Simulation summary

SrPbTiSnO$_{6}$ (F$\bar{4}$3m, #216)
functional: PBE
remark: doubtful: the cell and its end members may not have kept one structure
enthalpy of mixing ΔH$_{mix}$ from the Fm$\bar{3}$m end members Pb$_{2}$TiSnO$_{6}$ and Sr$_{2}$TiSnO$_{6}$: -1.325 meV per atom